DFT results

Crystal  Space group  Method  Result
AlCu2InPd2Zr2  P-4m2  r2SCAN  bulk modulus B 145 GPa
Ge2Ta2O7  Cmc21  r2SCAN  average Bader charge of Ge 1.40 e; average Bader charge of Ta 3.02 e; average Bader charge of O -1.26 e
Co3FeHf4  I4/mmm  r2SCAN  electronic DOS at the Fermi energy 0.42 per eV per atom
ScZr2Te4  C2/m  r2SCAN+rVV10  λ at the reflectance dip 680 nm; dip reflectance 29 %
Pd5TaZn  P4/mmm  r2SCAN  tantalum 5d density of states at the Fermi energy per eV per tantalum atom 0.38; palladium 4d density of states at the Fermi energy per eV per palladium atom 0.071; zinc 3d density of states at the Fermi energy per eV per zinc atom 0.005
MnTaTe4  P2/m  r2SCAN+rVV10  Fermi-level density of states g(E_F) in the presence of SOC 0.38 per eV per atom
Sc2PtAu  Amm2  r2SCAN  ε″ (interband, 0.5 eV) 76; ε″ (interband, 0.75 eV) 60; ε″ (interband, 1 eV) 40; ε″ (interband, 1.25 eV) 25; ε″ (interband, 1.5 eV) 15; ε″ (interband, 2 eV) 13
As3GaPd4Sr2  P-4m2  r2SCAN  electronic DOS at the Fermi energy 0.56 per eV per atom